{"compound": "the (-212) twin boundary in monoclinic HfO2", "method": "r²SCAN", "remark": "from thin grains and few k-points, so it can be tenths of an eV off; the two grains' band edges are offset, which narrows the gap; may depend on the cell's size", "highest occupied level vs. bulk VBM [eV]": 0.07, "lowest unoccupied level relative to the bulk CBM [eV]": 0.05}
{"compound": "cubic ZnTe", "space_group": "F-43m, No. 216", "system": "coherent twin boundary with (111) as the twin plane, rotation twin, repeat distance 36 Å along the normal", "method": "TASK on r2SCAN geometries", "remark": "not checked against measurements; a shift away from the gap comes only from the repetition", "calculated bandgap narrowing [eV]": -0.002, "VBM shift relative to the perfect crystal [eV]": 0.005, "conduction band minimum relative to that of the pristine bulk [eV]": 0.006}
{"compound": "Mn impurity replacing Hf at the 180° DW on (010) in the polar o-phase (Pca2_1) of Hf0.5Zr0.5O2", "system": "Pbca-like wall with tetragonal mode reversed and polar layers in registry, layered cation order along c, q = 0, defect at (0, 0, 0) in the nonpolar parent cell, one defect per 53 Å² of wall, wall motion with O passing through the cation plane", "method": "HSE06 on r2SCAN+rVV10 geometries", "remark": "not checked against measurements", "Eb (wall step through the defect, easier direction) [eV]": 0.841, "harder-direction activation barrier for a domain-wall step across the defect [eV]": 1.150, "Ea for domain-wall motion past the defect (overall, easy direction) [eV]": 1.178, "overall energy barrier for the domain wall to pass the defect, harder direction [eV]": 1.178, "energy barrier for moving the defect-free domain wall over the same wall area [eV]": 0.849}
{"compound": "cubic GaSb", "space_group": "F-43m, No. 216", "system": "Se replacing Sb at the coherent twin interface with (111) twin plane, rotation twin, q = +1", "method": "PBEsol on r2SCAN geometries", "remark": "not checked against measurements", "dopant segregation energy at the site closest to the fault plane, taken from the side of the polar fault with the lower dopant energy, negative values meaning segregation is favored [eV]": -0.018}
{"compound": "gaseous GeH3(iBu)⁺", "system": "doublet, cation of: isobutylgermane", "method": "ωB97X-D3(BJ)", "Hirshfeld charge of the germanium atom [e]": 0.49, "Hirshfeld atomic charge of each terminal H bound to the Ge centre [e]": 0.00, "Hirshfeld charge on the isobutyl ligand [e]": 0.50, "integrated spin density on the Ge atom (Hirshfeld partitioning)": 0.26, "unpaired spin population on each terminal H of the central Ge from Hirshfeld analysis": 0.02, "Hirshfeld spin population on the isobutyl ligand": 0.68}
{"compound": "gas-phase reaction SnMe3(CF3) → SnMe3 + CF3", "method": "PBE0-D3(BJ)", "bond-breaking enthalpy at 298 K [kJ/mol]": 278.8, "entropy of reaction at 298 K and 1 bar [J/(mol K)]": 176}
{"compound": "clean Cu(111)", "system": "reaction SiH2(NEt2)2 → SiH(NEt2)2* + H* (SiH2(NEt2)2 = bis(diethylamino)silane), surface cell area 1.48 nm²", "method": "r2SCAN+rVV10", "remark": "not checked against measurements", "energy change from isolated reactants to adsorbed products, surface annealed [eV]": -2.11}
{"compound": "gaseous TaCl3(NEtMe)", "system": "name: trichloro(ethylmethylamido)tantalum", "method": "ωB97M-V without VV10//ωB97X-D3(BJ)", "remark": "not checked against measurements", "mean static electronic polarisability [Å^3]": 19.7}
{"compound": "[Ti(H3SiO4)(OH)(H2O)4]²⁺(aq)", "system": "octahedral, singlet, ligand bound by 1 O, protonated at O ×3; ligand, in any protonation state: silicate", "method": "ωB97M-V/SMD//B3LYP-D4 with no outer waters", "IAO partial charge of Ti [e]": 1.55, "partial charge of the coordinated H3SiO4 group in the intrinsic atomic orbital basis [e]": -0.23, "average IAO charge per water ligand [e]": 0.22, "IAO charge on the hydroxide ligand [e]": -0.21, "net atomic charge of the most positive H from IAO population analysis [e]": 0.459}
{"compound": "Mg+Ti co-substituted rocksalt Al0.67Sc0.33N (cation-site fractions: 2.08% Mg, 2.08% Ti)", "system": "cell and ions relaxed to zero stress, single Al30Sc16TiMgN48 SQS cell", "method": "r2SCAN+rVV10", "effective coordination of Ti atoms": 5.9, "average bond length lav of Ti [Å]": 2.068, "effective coordination of N atoms": 5.8, "average bond length lav of N [Å]": 2.099}
{"compound": "W(110) with adsorbed SiH2Cl2 and no other surface species or termination layer", "system": "coverage 0.88 per nm², reacted: split into SiH2 (on W) and 2 × Cl (on W), 2 Si-Cl bonds opened", "method": "rev-vdW-DF2", "remark": "the same calculation in r2SCAN+rVV10 missed its lab check; other products may be lower", "reaction energy for chemisorption from the gas, with reaction at the surface (negative = exothermic) [eV]": -4.23}
{"compound": "SnS-structured monolayer SnTe", "system": "in a form with no polar shift, on its own relaxed lattice", "method": "LDA", "remark": "not checked against measurements; it has no polar well", "ΔE vs. the polar structure [meV per 4-atom cell]": 0.00}
{"compound": "Si-terminated Mo3Si(110) with one Mo atom 0.6 Å below the surface replaced by As", "system": "As displaced from the lattice site after relaxation", "method": "rev-vdW-DF2", "As height above the topmost atoms of the clean surface [Å]": 0.70, "displacement Δr of As from its nominal lattice site [Å]": 2.29, "shortest As–Si distance [Å]": 2.48, "shortest As–Mo distance [Å]": 2.69, "Bader charge on As [e]": -0.38, "largest shift in a host atom's position [Å]": 0.09}
{"compound": "Ir(211) with adsorbed CH3CHCH2", "method": "optB88-vdW//rev-vdW-DF2", "remark": "the same calculation in rev-vdW-DF2 missed its lab check on binding energies", "harmonic-oscillator adsorption free energy at 10 Pa, 200 °C [eV]": -0.67, "harmonic-oscillator adsorption free energy at 10 Pa, 300 °C [eV]": -0.41, "harmonic-oscillator adsorption free energy at 10 Pa, 400 °C [eV]": -0.14}
{"compound": "amorphous InGaZnO4", "system": "Ga atom (bonded to 4 O; 2.97 Å from the defect) at interstitial H (charge -1; as H on metal; nearest metals Zn at 1.7 Å, Zn at 1.8 Å, Ga at 3.0 Å, Ga at 3.0 Å and Zn at 3.2 Å)", "method": "r²SCAN", "remark": "such values missed their lab check; a learned potential made the glass; usually not the lowest form at this charge", "gallium-71 quadrupolar coupling C_Q [MHz]": 13.9, "asymmetry parameter of the nuclear quadrupole interaction": 0.87}
{"compound": "Ti", "space_group": "P63/mmc", "system": "H migration by the interstitial mechanism, no tunneling, in the fastest direction, nearly isotropic", "method": "RPBE + harmonic transition-state theory on rescaled r2SCAN geometries and vibrations", "remark": "the same calculation in r2SCAN missed its lab check on activation energies", "log10 diffusivity (m²/s, T = 100 °C)": -12.9, "log10 diffusivity (m²/s, T = 400 °C)": -9.8, "log10 diffusivity (m²/s, T = 800 °C)": -8.5, "diffusion Ea (local Arrhenius slope, 400 °C) [eV]": 0.49, "log10 of the diffusion pre-exponential factor D0 (m²/s) at 400 °C": -6.1}
{"compound": "reaction in which solvent water hydrolyzes the Ge–N bond of a Ge(OH)3-NHGe(OH)3 cluster mimicking an oxidized germanium nitride surface", "system": "3 additional explicit water molecules, pure water, associative mechanism", "method": "LC-ωPBE-D3(BJ)/SMD//B3LYP-D4", "remark": "this method missed its lab check; the change with temperature is unreliable", "log10 of the per-bond transition state theory rate in s⁻¹ at 80 °C in pure H2O": 1.3, "log10 of the per-bond transition state theory rate in s⁻¹ at 160 °C in pure H2O": 1.7}
{"compound": "isolated Ne⁰–Nb⁰ atom pair", "system": "Φ = V/VC, with VC the bare-nucleus Coulomb repulsion, lowest electronic state found", "method": "scalar-relativistic r2SCAN", "remark": "not checked against measurements", "screening function Φ(R = 1.1 Å)": 0.00838, "screening function Φ(R = 1.2 Å)": 0.00618, "screening function Φ(R = 1.3 Å)": 0.00447, "screening function Φ(R = 1.4 Å)": 0.00316, "screening function Φ(R = 1.5 Å)": 0.00215, "screening function Φ(R = 1.6 Å)": 0.00144}
{"compound": "bond-breaking step Si2H6* → SiH3SiH2* + H* on oxygen-precovered ruthenium (0001), 5.9 O nm⁻²", "system": "supercell area of 1.02 nm²", "method": "RPBE//rev-vdW-DF2", "remark": "not checked against measurements; an adsorbate has partly split; it may split as it lands", "reaction energy for separately adsorbed reactants and products [eV]": 0.01}
{"compound": "clean hexagonal La2O3(0001)", "system": "N atom (in C2H6N; bonded to 2 C, and to 2 La of the surface) of the adsorbed product of the step SiMe3(NMe2) → SiMe3* + NMe2*, 0.83 nm⁻² coverage", "method": "HSE06 ΔSCF on r2SCAN+rVV10 geometries", "remark": "its lab check passed, but had no case like this; the product may have lower forms; a little less sure, as it converged slowly", "nitrogen 1s ionisation energy referred to the adsorbate-free surface's vacuum level after calibration against a single measured line [eV]": 401.64}
{"compound": "gas-phase dissociation BMe(OEt) → BMe + OEt", "method": "B2GP-PLYP-D3(BJ)//ωB97X-D3(BJ)", "remark": "not checked against measurements; a structure keeps a stray imaginary mode", "dissociation energy at 0 K [eV]": 4.76}
{"compound": "amorphous In-Ga-Zn-O (In:Ga:Zn = 1:1:4)", "system": "Ga atom (bonded to 4 O at 1.83 to 1.91 Å), quenched structure 4, no defects", "method": "HSE06 on r2SCAN geometries", "remark": "such values missed their lab check; a learned potential made the glass", "gallium-71 quadrupolar coupling C_Q [MHz]": 24.7}
{"compound": "diamond cubic Si", "space_group": "Fd-3m", "system": "Co on Si's site, charge 0, spin 1/2, about C3v symmetry, nucleus: Si with 4 Si at 2.35 to 2.36 Å, 5.91 Å from the atom with the most spin, mean of 3 alike", "method": "DD-PBE0 on HSE06 geometries", "remark": "not fully relaxed; may be spin-contaminated", "N↑ − N↓ in the atom's Voronoi cell [electrons]": 0.017}
{"compound": "amorphous In-Ga-Zn oxide (In:Ga:Zn = 3:1:2)", "system": "Ga atom (bonded to 4 O; 2.84 Å from the defect) at an O vacancy holding one H (charge +1; as H on metal; the missing O was bonded to 3 In and 1 Ga; nearest metals In at 2.0 Å, In at 2.2 Å, In at 2.3 Å, Ga at 2.8 Å and Zn at 3.2 Å)", "method": "r²SCAN", "remark": "such values missed their lab check; a learned potential made the glass", "gallium-71 quadrupolar coupling C_Q [MHz]": 27.4, "asymmetry parameter of the nuclear quadrupole interaction": 0.43}
{"compound": "the gas-phase reaction Al(SiMe3)Cl2 → AlCl2 + SiMe3", "method": "a collision-limit estimate on PBE0-D3(BJ)", "remark": "not checked against measurements", "upper limit of log10 k∞ (k∞ in s⁻¹) at 200 °C": -13.5, "upper limit of log10 k∞ (k∞ in s⁻¹) at 300 °C": -7.9, "upper limit of log10 k∞ (k∞ in s⁻¹) at 400 °C": -4.0}
{"compound": "amorphous indium gallium oxide with an atomic In:Ga ratio of 3:1", "system": "H atom (of a hydroxyl; nearest O at 1.058 and 1.32 Å; its O has In at 2.08 Å (which has 6 O), In at 2.17 Å (6 O), In at 2.18 Å (6 O)) at interstitial H (charge -1; as a hydroxyl; nearest metals Ga at 2.5 Å, Ga at 2.5 Å, In at 2.5 Å, In at 2.6 Å and In at 2.7 Å)", "method": "HSE06 on r2SCAN geometries", "remark": "such values missed their lab check, which had only other elements; a learned potential made the glass; metals trap two of the electrons, and in HSE06 such forms are almost never as stable as charge +1", "²H C_Q [MHz]": 0.096, "asymmetry parameter of the nuclear quadrupole interaction": 0.19}
{"compound": "hexagonal TaN", "space_group": "P-6m2, No. 187", "system": "Si incorporated on the Ta sublattice", "method": "optB86b-vdW on r2SCAN geometries", "remark": "not checked against measurements", "dissolution energy of Si with elemental bulk Si and Ta as reference states [eV]": 3.94}
{"compound": "isolated S⁰–Cr⁰ atom pair", "system": "Φ = V/VC, with VC the bare-nucleus Coulomb repulsion, lowest electronic state found", "method": "scalar-relativistic r2SCAN", "remark": "not checked against measurements", "screening function Φ(R = 0.2 Å)": 0.268, "screening function Φ(R = 0.25 Å)": 0.215, "screening function Φ(R = 0.3 Å)": 0.169, "screening function Φ(R = 0.35 Å)": 0.134, "screening function Φ(R = 0.4 Å)": 0.108, "screening function Φ(R = 0.45 Å)": 0.0882}
{"compound": "wz-GaN:Li,Ti with 4.17% Li and 8.33% Ti as percentages of all cation sites", "system": "cell and ions relaxed to zero stress, single Ga42Ti4Li2N48 SQS cell", "method": "r2SCAN+rVV10", "remark": "the same calculation in HSE06 missed its lab check", "calculated band-gap energy (counting any defect levels) [eV]": 2.07}
{"compound": "6-atom tin cluster supported on hydroxylated α-Al2O3(0001) bearing 15.3 bridging OH per square nanometre", "system": "lowest-lying isomer found, unreacted with the support", "method": "r2SCAN+rVV10", "remark": "this method missed its lab check; may include a change of the surface itself", "binding energy of one atom to the rest of the adsorbed cluster, relative to an isolated adatom (positive if bound) [eV]": 2.24}
{"compound": "gas-phase reaction Zr(NEt2)4 + H2O → Zr(NEt2)3(OH) + HNEt2", "method": "PBE0-D3(BJ)", "remark": "not checked against measurements", "ΔrH(298 K) [kJ/mol]": -59.6, "entropy of reaction at 298 K and 1 bar [J/(mol K)]": 45}
{"compound": "the gas-phase dissociative electron attachment e⁻ + SF → S⁻ + F", "method": "PBE0-D3(BJ)//ωB97X-D3(BJ)", "remark": "not checked against measurements", "0 K thermochemical limit for the reaction [eV]": 1.56}